DFT-r2SCAN predicts that the recoil ejection of HfF from the surface of initially bare amorphous HfO2, with O replaced by 2 F at 10.0 per nm² (HfF (bridging ligands included) kicked normal to and out of the surface, 5 Hf-O, 2 Hf-F and 1 F-Hf bonds to the surface, Hf lying 3.97 Å below the top atom, 1.19 nm² lateral cell, 0 K) (remark: a learned potential made the glass) has an average Bader charge on the bonded F neighbours prior to recoil of -0.76 e, an average Bader charge on the bonded Hf neighbours prior to recoil of 2.79 e and an average Bader charge on the bonded O neighbours prior to recoil of -1.32 e.
DFT-HSE06 predicts that a N_O-Al_Zr pair in monoclinic zirconium oxide [P21/c, No. 14] (charge -1, spin 1/2, on the O site with 3 Zr at a mean 2.09 Å, about C1 symmetry, nucleus: Al with 5 O at 1.86 to 2.10 Å and 1 N at 2.00 Å, part of the defect, 2.0 Å from the atom with the most spin) (remark: this charge is never the stable one; the isotropic part lacks core polarization) has an isotropic ²⁷Al HFCC of -33.2 MHz and a ²⁷Al anisotropic hyperfine constant b (A∥ = a + 2b) of 0.61 MHz.
harmonic transition-state theory on optB88-vdW//rev-vdW-DF2 predicts that the reaction Al(C2H5)2(Cp)* → Al(C2H5)(Cp)* + C2H5* on Al-terminated RuAl(100) (remark: the same calculation in rev-vdW-DF2 missed its lab check on barriers; an adsorbate's ring lies on the surface, and has nearly left its metal) has a log10(k_1/s⁻¹), forward step, T = 200 °C of 4.3, a log10(k_1/s⁻¹), forward step, T = 300 °C of 5.8 and a log10(k_1/s⁻¹), forward step, T = 400 °C of 6.9.
r2SCAN+rVV10 predicts that a freestanding (-111)-oriented monoclinic HfO2 (P21/c) thin film with a thickness of 6 cation layers (adsorbate 2 H2O on each face, 2 Al on Hf site(s) and 1 O vacancy per 44 Å² surface cell, dopants in the outermost cation layer) (remark: not checked against measurements; includes a lasting rearrangement of the host) has an average bond-vector change from doping in cation layer 1, counting from the doped side of 0.67 Å, an average bond-vector change from doping in cation layer 2, counting from the doped side of 0.09 Å, an average bond-vector change from doping in cation layer 3, counting from the doped side of 0.02 Å, an average bond-vector change from doping in cation layer 4, counting from the doped side of 0.01 Å, an average bond-vector change from doping in cation layer 5, counting from the doped side of 0.00 Å and an average bond-vector change from doping in cation layer 6, counting from the doped side of 0.00 Å.
RPBE on r2SCAN geometries gives B_Nb in a-Ni60Nb40 (averaged over sites) (remark: not checked against measurements; a learned potential made the glass; only 2 sites gave a value) a substitutional defect formation energy (bulk B and bulk Nb reservoirs) of 1.23 eV.
DD-r2SCAN gives a substitutional vanadium impurity at the lanthanum site in A-lanthanum(III) oxide (N↑ − N↓ equivalent to 2 μB at q = 0 and 3 μB at q = -1) (remark: one vibration describes it poorly; other motions may carry the capture; the host also self-traps holes; from an extrapolated curve; such barriers missed their lab check, and real ones can be far lower) a Marcus activation energy for hole capture by the defect in charge state -1 of 0.82 eV.
rev-vdW-DF2 gives the band of the free N-H stretch of weakly hydrogen-bonded NH2 bonded to Hf and Si (one mode per cell) at the reacting site after the step N-H* + HfCl4 → N-HfCl3* + HCl on α-cristobalite SiO2(101) surface with 4.9 NH2/nm² (in-plane cell area of 1.6 nm²) (remark: such values missed their lab check in r2SCAN+rVV10; one of several forms of this termination; the product may have lower forms) an ω_harm of 3410 cm⁻¹.
HSE06 ΔSCF on r2SCAN geometries predicts that an O atom (neighbours Ga at 1.80 Å (which has 4 O), Zn at 1.96 Å (4 O), Zn at 1.99 Å (5 O); 3.98 Å from the defect) at an O vacancy holding one H (charge -1; as H on metal; the missing O was bonded to 2 In and 2 Zn; nearest metals In at 1.7 Å, Zn at 1.9 Å, In at 2.1 Å, Zn at 2.4 Å and Ga at 3.4 Å) in amorphous InGaZnO4 (cooled at 3 K/ps) (remark: not checked against measurements; a learned potential made the glass; it may ionize in a larger cell; metals trap two of the electrons, and in HSE06 such forms are almost never as stable as charge +1; without the cell's charged background, about 0.2 eV higher per unit of positive charge) has an O 1s core-level shift (CLS) from the mean O binding energy in the pristine film of -0.82 eV.
ωB97X-D3(BJ) gives the reactant complex of the gas-phase silylation Mo(N(CH3)2)4 + SiH2Cl2 → Mo(N(CH3)2)3(SiHCl2) + HN(CH3)2 (spin singlet) a H-N internuclear distance for the bond formed in going from reactants to products of 2.42 Å and a Mayer bond index of the H-N bond that the reaction creates of 0.00.
RPBE//r2SCAN+rVV10 gives the reaction O(surface) + F2(g) → 2 F(surface) + 1/2 O2(g) on initially bare WO3(001) (monoclinic phase), 2.8 O/nm² exchanged, 2 F in for every O out (surface area of 1.08 nm² per cell) (remark: not checked against measurements) a cumulative average reaction energy up to this coverage, starting from zero of -3.20 eV.
DFT-r2SCAN predicts that In_Zn-doped cubic ZnS (F-43m) at 6.25% Zn-site occupancy (1.6×10^21 cm^-3) (neutral dopants on a regular lattice, r2SCAN cell of the dopant-free crystal, SOC off) (remark: not checked against measurements; its carriers are neither clearly free nor bound) has a total spin moment per impurity of 0.94 μ_B, a spin magnetic moment at the In site of 0.31 μ_B and a moment carried by the atoms neighbouring indium of 0.37 μ_B.
DFT-HSE06 gives a Zn_In-N_O pair in cubic indium sesquioxide (q = +3, S = 1/2, 6-fold coordinated In site with a mean O–In distance of 2.19 Å, approximate C1 symmetry) a total spin population on the In atoms of 0.03 electrons, a total spin population on the N atoms of 0.59 electrons, a total spin population on the O atoms of 0.35 electrons and a total spin population on the Zn atoms of 0.03 electrons.
DFT-HSE06 predicts that a v_Ge center in α-quartz germanium oxide (overall spin moment 1 μB when the defect charge is -1, 0 μB when it is -2, metastable arrangement when it is -1) (remark: one charge is never the lowest (negative U); one vibration describes it poorly; such values missed their lab check) has an effective phonon energy at charge -1, -1/-2 configuration coordinate of 22 meV, a Huang–Rhys factor for lattice relaxation after the charge-state change -1 → -2, evaluated in charge state -2 of 35 and an effective phonon energy at charge -2, -1/-2 configuration coordinate of 47 meV.
rev-vdW-DF2 predicts that Hf(CH3)Cp2 adsorbed on Hf/N-terminated HfN(100) has a smallest bond length between Hf of the adsorbate and N of the surface of 2.34 Å, a nearest-neighbor distance from adsorbate Hf to surface Hf of 3.36 Å, a smallest bond length between C of the adsorbate and Hf of the surface of 2.44 Å, a smallest bond length between H of the adsorbate and Hf of the surface of 2.21 Å, a longest Hf-C bond length in the adsorbate of 2.62 Å and a length of the longest C-C bond within the adsorbed species of 1.45 Å.
DFT-r2SCAN gives an O atom (bonded to 3 In and 1 Ga; 3.79 Å from the defect) at interstitial H (charge -1; as a hydroxyl; nearest metals In at 2.5 Å, In at 2.7 Å, In at 2.7 Å, In at 2.7 Å and In at 2.8 Å) in amorphous In-Ga-O with In:Ga = 2:1 (remark: not checked against measurements; a learned potential made the glass; metals trap two of the electrons, and in HSE06 such forms are almost never as stable as charge +1; includes a lasting rearrangement of the glass; without the cell's charged background, about 0.2 eV higher per unit of positive charge; with the core hole its sign may differ) an initial-state oxygen 1s core-electron binding energy minus its mean value in the film without defects of 0.36 eV and an initial-state contribution to the O 1s binding energy shift, referenced to the same atom with no defect present of 0.34 eV.
harmonic transition-state theory on optB88-vdW//rev-vdW-DF2 gives the reaction SiH4* → SiH3* + H* on Rh(111) precovered with 1.3 hfac per nm² (1.57 nm² cell, hfac: hexafluoroacetylacetonate) (remark: the same calculation in rev-vdW-DF2 missed its lab check on clean surfaces' barriers; no saddle, as the path falls straight to the products; further bonds break past the saddle) a log10 of the reverse rate constant in s⁻¹ at 300 °C, per site at unit coverages of -7.0 and a log₁₀ of the reaction probability per gas-surface collision at 300 °C, without blocking by the layer of -0.1.
ωB97M-V/SMD//B3LYP-D4 predicts that the aqueous oxidation of the Si-Si bond of SiH(OH)2-SiH3 (a cluster model of silicon) by H2O2 with NH3 (3 further explicit waters, etchant at 1 mol/L, its parts already together, multistep oxidation) (remark: this method missed its lab check) has a gas-phase electronic component of the free-energy barrier at 25 °C of -10.2 kJ mol⁻¹, a continuum solvation component of the Gibbs free energy barrier at 25 °C of -16.3 kJ mol⁻¹, a ZPE contribution to ΔG‡ at 25 °C of 13.2 kJ mol⁻¹, a thermal contribution to the activation enthalpy (excluding zero-point energy) at 25 °C of -4.2 kJ mol⁻¹ and a -TΔS term in the Gibbs free energy barrier at 25 °C of 63.7 kJ mol⁻¹.
r2SCAN+rVV10 predicts that a single chromium adatom on a bare GaN(10-10) surface (remark: a lower site may have been missed) has a nearest-neighbour distance to N at the saddle point for the most facile hop of 1.89 Å, a saddle-point height over the outermost atom of the clean surface, lowest-energy hopping path of 1.69 Å, a Bader charge at the transition state for the most favourable hop of 0.62 e and an adatom spin moment magnitude (Hirshfeld) at the lowest-barrier hopping saddle point of 4.26 μ_B.
ωB97X-D3(BJ) gives gaseous Zr(NHtBu)(OMe)3⁺ (doublet, cation of: (tert-butylamido)trimethoxozirconium) a Hirshfeld atomic charge of Zr of 0.90 e, a Hirshfeld fragment charge, NH-t-Bu of 0.47 e, a charge on each OCH3 ligand (Hirshfeld) of -0.12 e, a Zr Hirshfeld spin population of 0.03, a Hirshfeld spin population on the NHC(CH3)3 ligand of 0.94 and a Hirshfeld spin population of each OMe group of 0.02.
HSE06 on r2SCAN geometries gives Ta substituting for Si at the interstitial-type Frank partial in cubic Si (elemental silicon) [Fd-3m, No. 227] (Burgers vector 1/3⟨111⟩, line along ⟨110⟩, fault plane (111), core structure: 5/7 ring, with every atom fourfold, one defect per 15.4 Å of line) (remark: the same calculation in r2SCAN missed its lab check) a binding energy to the dislocation in charge state 0 (positive = attractive) of 2.15 eV and a binding energy to the dislocation in charge state +1 (positive = attractive) of 2.08 eV.
rev-vdW-DF2 predicts that an ordered monolayer of the phosphonic acid C11H25O4P (R-PO(OH)2 → RPO3H* + ½ H2, R = 11-hydroxyundecyl) on clean Ni(111) (areal density 3.21 nm⁻², 1-molecule supercell) has a count of tail torsion angles in the gauche state of 0 per cell, an avg. no. of bonds to substrate of 2 per molecule and a mean d(O_mol–Ni_surf) of 1.97 Å.
r2SCAN on r2SCAN+rVV10 geometries predicts that a Pca2_1 HfO2 (111) slab in vacuum (6 cation layers) (Si-doped in the outermost cation plane of the positive polar face, 1 Hf replaced per 1×2 cell of 90 Å², 2 OH⁻ per cell added to that face and 2 H⁺ to the negative face, polar axis c) (remark: the same calculation in r2SCAN+rVV10 missed its lab check) has a segregation energy relative to the film center (negative = favorable) of -1.715 eV per Si.
transition-state theory on PBE0-D3(BJ) on r2SCAN+rVV10 geometries predicts that one H2O molecule in amorphous-phase Hf2Si2O5N2 (remark: not checked against measurements; a learned potential made the glass; may hold only below about 10^-5 Pa; for the intact gas, which may also react with the glass; may be too low, as a cell with no path isn't counted; uncertain by an order of magnitude or more; a real film may be far more permeable; in some cells the gas reacts beyond the saddle, or a lower path may be missing) has a log10 of the permeability coefficient in mol/(m·s·Pa) at infinite dilution and 25 °C, median over 4 simulation cells of -49.8.
DFT-r2SCAN predicts that t-phase Hf0.5Zr0.5O2 (P42/nmc) with 3.12% Sr (cation-site basis) and 1.56% compensating O vacancies (O-site basis) (Zr16Hf15SrO63 SQS supercell, one configuration, matched to the polar phase's (111) plane at -1% biaxial strain, own lowest-energy orientation) (remark: the same calculation in r2SCAN+rVV10 missed its lab check; the tetragonal cell is distorted, and is tetragonal only on average) has a film energy relative to the polar orthorhombic phase (Pca2_1) film of 30.7 meV per formula unit.
DFT-HSE06 predicts that a Hf atom (bonded to 6 O at 1.93 to 2.24 Å; 1.3 Å into the amorphous HfO2 from the SiO2/HfO2 interface nearest the channel's lower face) in a stack of HfO2/N-incorporated SiO2 on (001) silicon (remark: one small model of the interface) has a ground-state IAO charge of Hf of 1.59 e.
r2SCAN+rVV10 predicts that a gain peak (mostly the twist of NH2 bonded to two Si) in the infrared difference spectrum (after less before, reacting groups only, field normal to the surface, 20 cm-1 line width) of the step N-MoF5* + N2H4 → N-MoF4(NHNH2)* + HF (earlier: MoF6 binds at N-H and loses F as HF; one surface proton had also moved) on β-Si3N4(0001) with 6.0 NH2 and 6.0 NH per nm² (1.5 nm² cell) (remark: not checked against measurements; the product may have lower forms) has a ΔI_IR gained per cell (equal-height single line) of 43 km/mol.
rev-vdW-DF2 gives Al(CH3)2Cl2* → Al(CH3)2Cl* + Cl* on the Al-terminated Ni2Al3(10-11) surface a breaking Al-Cl bond distance at the TS of 3.06 Å, an imaginary frequency of the transition state (magnitude, rigid slab) of 37 cm⁻¹, a q_Bader(ads) at the TS of -1.36 e and a change in forward activation energy on including zero-point energy of -0.01 eV.
PBEsol ΔSCF on r2SCAN+rVV10 geometries gives a surface Ge atom (bonded to 3 Ge, and to N of the adsorbate; 0.6 Å below the adsorbate-free surface's top heavy atom; one of 2 alike) beside intact adsorbed Zr(NMe2)4 on bare Ge(100) slab with p(2×2) dimer buckling (areal coverage of 0.78 per square nanometer) (remark: its lab check passed, but had no case like this; a 3p hole stands in for the 3d one) a binding energy E_b of the germanium 3d5/2 level with respect to the vacuum level of the surface without adsorbates (calibrated to one measured line) of 34.00 eV and a binding energy offset of the germanium 3d5/2 photoemission peak from the substrate's own peak of 0.18 eV.
r2SCAN+rVV10 gives a free-standing (111) film of 6 cation layers cut from monoclinic (P21/c) ZrO2 (bare, doped with 2 Gd for Zr and 1 O vacancy per 49 Å² cell, dopants in the middle layers) (remark: not checked against measurements) a mean effective coordination number (ECoN) of Gd of 6.35, a mean Gd bond distance of 2.292 Å, a mean Bader charge q_B of gadolinium of 2.11 e, a closest Gd···Gd contact distance of 3.61 Å, a min. V_O–Gd spacing of 1.95 Å and a mean change of the bond vectors well away from the dopants of 0.06 Å.
PBEsol ΔSCF on r2SCAN+rVV10 geometries gives a Cl atom (bonded to Si, and to Al of the surface) of intact adsorbed SiHCl3 on bare AlN (10-10) substrate (areal coverage of 1.08 per square nanometer) (remark: its lab check passed, but had no case like this; partly dissociated, with a bond stretched by over 18%; at best metastable, as a reacted form is lower) a binding energy E_b of the chlorine 2p3/2 level with respect to the vacuum level of the surface without adsorbates (calibrated to one measured line) of 204.27 eV.
binary-encounter-Bethe (BEB) theory on G0W0 levels//ωB97X-D3(BJ) predicts that gaseous Ni(PMe3) (name: (trimethylphosphine)nickel) (remark: not checked against measurements; a ground state's spin is unsure) has a maximum total EI cross section of 21.0 Å² and an electron energy at the peak of the ionisation cross section of 77 eV.
PW6B95-D3(BJ)//ωB97X-D3(BJ) predicts that the product complex of the gas-phase ligand exchange SiCl2(CH3)2 + Al(CH3)3 → SiCl(CH3)3 + Al(CH3)2Cl (singlet) (remark: not checked against measurements) has an enthalpy minus the summed enthalpies of the isolated reactants, all at 298 K of -122.7 kJ mol⁻¹.